Computed values

CsScBr3 (space group Pm-3m)
functional: PET-MAD-S 1.6 (machine-learned potential)
formation energy per atom: -2.0 eV per atom

γ-GaSe
functional: DFT (LDA)
remark: doubtful: it includes the strain energy of another functional's geometry
formation energy per atom: -0.5 eV per atom
observed: GaSe (phase not stated): formation enthalpy -35 kcal/mol (298 K, combustion calorimetry)